Calculated properties

compound & symmetry & case & functional & remark & result \\
\hline
wurtzite ZnO & - & nearest-neighbor Si_Zn–Ag_Zn pair, ground-state configuration in each charge state & HSE06 & not checked against measurements & relaxation volume ΔV_rel of the +2 charge state, Fermi energy at the valence band edge 7.0 Å³; relaxation volume ΔV_rel of the +2 charge state, Fermi energy at the conduction band edge 12.2 Å³; change in formation energy per unit tensile biaxial strain in the (001) plane for charge state +2 with the Fermi level at the valence band maximum -164 meV/%; strain derivative of the defect formation energy for uniaxial stress along [100] (tensile strain positive), charge state +2, E_F at the VBM, minimum over defect orientations -66 meV/%; formation energy change per unit tensile strain under [100] uniaxial stress, highest value over orientations, q = +2, E_F at the valence band maximum -24 meV/% \\
6-fold site of α-AlF3(01-12) & - & reaction Al* + 3 F* + 2 CF3COOH(g) → Al vacancy + AlF(CF3COO)2(g) + 2 HF(g) at a top Al atom (originally bonded to 6 F), 1.92 nm² supercell & RPBE//r²SCAN+rVV10 & r2SCAN+rVV10 missed its lab check on which materials etch & overall energy of reaction per atom etched 3.54 eV \\
interstitial Cl near the interface of HfO2/SiO2 on Si(001) (model 2) & - & 1.7 Å into the amorphous SiO2 from interface 4, the lower (001) face of Si against SiO2, bonded to 1 Si at charge +1, bonded to 1 Hf + 1 Si at charge -1, Fermi level at the VBM of Si, against Cl2 molecules & r2SCAN & one site in one model; its depth differs with its charge; not checked against measurements & ΔE_f, charge state -1 -0.48 eV \\
amorphous InGaZnO4 network & - & reaction In-O + HF → In-F + H-O of one molecule with one In-O bond, one typical site: 2.13 Å bond, attacked In with 6 O neighbors, leaving O with 1 Ga and 2 In neighbors, angles to the bond 98° and 136° & r²SCAN+rVV10 & a learned potential made the glass; other bonds change too; the molecule falls apart with no barrier; the attacked bond doesn't fully break & ΔE_ZPE for the reaction (starting from the free gas and the empty glass) 0.10 eV \\
gas-phase dissociative ionization e⁻ + W(CO)5(SMe2) → W(CO)4(SMe2) + CO⁺ + 2 e⁻ & - & - & PBE0-D3(BJ)//ωB97X-D3(BJ) & not checked against measurements & thermodynamic threshold energy at 0 K 15.89 eV \\
(001)-oriented polar orthorhombic Hf0.5Zr0.5O2 (space group Pca2_1) between short-circuited (110)-oriented tungsten electrodes & - & 8 cation planes thick, ordered alloy, bcc W strained to the oxide's in-plane lattice, abrupt single-domain model, P relative to fluorite (cubic), top W electrode with its interface plane replaced by Ta, P away from the top interface & RPBE on r²SCAN+rVV10 geometries & not checked against measurements & E_⊥ in the film (normal to the film plane, negative if opposing P) 3.5 MV/cm \\
antipolar orthorhombic (Pbca) HfO2 with Gd on 6.25% of the cation sites and compensating vacancies on 1.56% of the O sites & - & clamped to the polar phase's (001) plane at 0% biaxial strain, in its own lowest orientation, one quasi-random Hf30Gd2O63 cell & LDA & not checked against measurements & ΔE vs. polar Pca21 film -11.3 meV per formula unit \\
LaF3(0001) & - & ligand transfer F* + AlCl(CH3)2 → CH3* + AlFCl(CH3), which hands CH3 to a top La atom (originally bonded to 9 F; already with 2 CH3 in place of as many F), 1.33 nm² cell & r²SCAN+rVV10 & this method missed its lab check on barriers; a higher saddle may lie on the way; the ligand ends on another atom & overall activation energy with desorption included, taken as the largest climb from any state to a later one 2.90 eV \\
substitutional F on the O site in amorphous Ga-Zn-O (Ga:Zn = 1:2) & - & O site, d(O–Zn) = 1.90, 1.92, 1.95, 2.04 Å in the pristine structure & HSE06 & a learned potential made the glass; not checked against measurements; one site in one model & Fermi level, counted upwards from the conduction band minimum, at which the ion takes two electrons and parts into a neutral O vacancy and a distant ion (charge +1) 0.14 eV \\
rutile SnO2 & - & nearest-neighbor Nb_Sn–Ga_Sn pair, ground-state configuration in each charge state & HSE06 & the supercell may bias an open shell's anisotropy; not checked against measurements & Fermi level above E_V at which the stable charge state changes between +1 and 0, for a hydrostatic volume change of -1.5% 0.312 eV; Fermi level above E_V at which the stable charge state changes between +1 and 0, for a hydrostatic volume change of +1.5% 0.372 eV; (+1/0) charge transition level above the VBM at -2% biaxial strain in the (001) plane 0.310 eV; (+1/0) charge transition level above the VBM at +2% biaxial strain in the (001) plane 0.378 eV; CTL (+1/0) referenced to the valence band edge at -1% strain, uniaxial loading along [100] 0.340 eV; CTL (+1/0) referenced to the valence band edge at +1% strain, uniaxial loading along [100] 0.346 eV \\
amorphous LaAlO3 network & - & one He atom, static structure, most stable location in one simulation box, center-to-nearest-atom distance in undisturbed glass: 2.5 Å, shortest contact: He···O 2.53 Å & r²SCAN+rVV10 & a learned potential made the glass & atoms-in-molecules (AIM) charge on helium -0.03 e; largest single-atom displacement of the glass network 0.10 Å; energy cost of deforming the glass 0.02 eV \\
amorphous Al3O3N network & - & reaction Al-O + HBr → Al-Br + H-O of one molecule with one Al-O bond, single bond of length 1.74 Å chosen for a low saddle-point energy, nearest neighbours 2 O and 2 N for the attacked Al and 3 Al for the leaving O, angles to the bond at the latter 90° and 124° & rev-vdW-DF2 on r²SCAN+rVV10 geometries & the same calculation in r2SCAN+rVV10 missed its lab check on reaction energies; a learned potential made the glass; other bonds change too; the search is unsure in glasses with a metal; the molecule falls apart with no barrier; the attacked bond doesn't fully break & overall reaction energy from the free gas molecule and guest-free glass to the product (negative if downhill) 1.17 eV \\
wurtzite AlN & P63mc & Hf on Al's site next to Sc on Al's site, charge 0, spin 1/2, about C1 symmetry, nucleus: Al with 4 N at 1.84 to 1.91 Å, 3.14 Å from the atom with the most spin & DD-PBE0 on HSE06 geometries & - & quadrupole coupling constant C_Q(²⁷Al) 3.19 MHz; Voronoi spin population of the atom 0.005 electrons \\
anatase TiO2 with 1 Dy for Ti and 1 F for O in 16 formula units & - & lowest arrangement found, stress-free, space group Pm & HSE06 on r²SCAN+rVV10 geometries & not checked against measurements; functionals give different space groups; 4f levels left out & theoretical bandgap energy 3.7 eV \\
W2C & P-31m & Cd_C center, energetically preferred site among the inequivalent ones & r2SCAN & not checked against measurements & Cd impurity formation energy, referenced to bulk Cd and diamond 7.17 eV \\
B-doped rutile TiO2 with 1 B replacing Ti and 1 interstitial H per 16 formula units & - & lowest-energy arrangement identified, unstressed, P1, a ≤ b in the ideal rutile setting, single-domain constant-strain response at 0 K & r²SCAN+rVV10 with PBEsol's Born charges and ε∞ & this method missed its lab check; the rutile cell can't hold a distortion that may lower it; the cell is polar, so this may be a frozen ferroelectric's response; undoped rutile TiO2 comes out much too soft & static relative permittivity ε_r (lowest principal value) 111; median eigenvalue of the static permittivity tensor ε_s 133; largest principal static dielectric constant 175 \\
an extra O atom in amorphous TaB2 & - & mean over cells, without zero-point energy & RPBE on rescaled r²SCAN geometries & not checked against measurements; a saddle's energy may be too low, if the glass itself settled; a most stable site has a host atom moved to another place, and a lower one may have been missed; one hop may have a higher saddle; an unconverged hop may be higher; for H in metallic glasses such barriers are mostly above the measured ones; a learned potential made the glass & diffusion energy barrier 2.85 eV \\
GeO2 on Ge(001) & - & Ge atom (bonded to 1 H at 1.66 Å and 4 Ge at 2.43 to 2.78 Å; bonded to the added H; 6.8 Å into the Ge from the interface) at interstitial H (charge -1; 7.8 Å into the Ge from the interface) in a stack & HSE06 & one small model of the interface & net charge on Ge from ground-state IAO population analysis 0.06 e \\
amorphous Zr2Al2O7 network & - & reaction Al-O + HCl → Al-Cl + H-O of one molecule with one Al-O bond, for one 1.83 Å bond taken as typical, with O (coordinated to 3 Al and 1 Zr, at 92°, 101° and 110° to the bond) displaced from the attacked Al (4-fold coordinated by O) & rev-vdW-DF2 on r²SCAN+rVV10 geometries & the same calculation in r2SCAN+rVV10 missed its lab check on reaction energies; a learned potential made the glass; other bonds change too; the search is unsure in glasses with a metal; the molecule falls apart with no barrier; the attacked bond doesn't fully break; includes a lasting rearrangement of the glass & overall reaction energy from the free gas molecule and guest-free glass to the product (negative if downhill) 1.97 eV \\
4H-SiC & - & nearest-neighbor Sc_Si–Ga_Si pair, 4H phase, S = 1/2 center at the Si h site and Si k site, net charge -1 e, local symmetry close to Cs & PBEsol on HSE06 geometries & - & integrated spin density summed over all C sites 0.84 electrons; integrated spin density summed over all Ga sites 0.01 electrons; integrated spin density summed over all Sc sites 0.10 electrons; integrated spin density summed over all Si sites 0.05 electrons \\
the gas-phase dissociative electron attachment e⁻ + MoCl(NCMe)2 → Mo(NCMe)2⁻ + Cl & - & NCMe: acetonitrile & ωB97M-V//ωB97X-D3(BJ) & not checked against measurements & thermodynamic threshold energy at 0 K 3.39 eV \\
La-doped m-HfO2 (P21/c), 6.25 cat% La, with 1.56% compensating O vacancies & - & epitaxially strained to the (001) plane of the polar phase at 0% biaxial strain, in its own lowest-energy orientation, single Hf30La2O63 SQS & r²SCAN+rVV10 & not checked against measurements & ⟨ε^S⟩, static relative permittivity 18.1; out-of-plane static permittivity at fixed strain, long axis along the film normal and twofold axis in plane 15.6; tr(ε_∞)/3 4.60; minimum principal value of the static relative permittivity tensor at fixed strain 15.2; intermediate principal value of the clamped static dielectric tensor 19.3; largest principal static dielectric constant at fixed strain 19.7 \\
amorphous In-Ga-Zn-O (In:Ga:Zn = 2:3:1) & - & Ga atom (neighbours O at 1.88, 1.90 and 1.90 Å; H at 1.53 Å; nearest metal Ga at 3.06 Å; 1.53 Å from the defect) at interstitial H (charge -1; as H on metal; nearest metals Ga at 1.5 Å, Ga at 2.4 Å, Ga at 2.8 Å, Ga at 3.1 Å and Ga at 3.3 Å) & HSE06 on r²SCAN geometries & such values missed their lab check; a learned potential made the glass; usually not the lowest form at this charge; includes a lasting rearrangement of the glass & ⁷¹Ga quadrupole coupling constant (C_Q) -36.4 MHz; quadrupole asymmetry parameter η 0.42 \\
bare Pnma-NiSi(010) (shortest cell edge along b) & - & N atom (bonded to 2 C and W, and to Si of the surface; one of 2 alike) of intact adsorbed W(NtBu)2(NMe2)2, at a coverage of 0.44/nm² & PBEsol ΔSCF on r²SCAN+rVV10 geometries & its lab check passed, but had no case like this; the thin slab distorts; the surface is metastable, as it has a lower form; partly dissociated, with a bond stretched by over 18% & BE(N 1s) relative to the Fermi edge with single-line experimental calibration 399.32 eV \\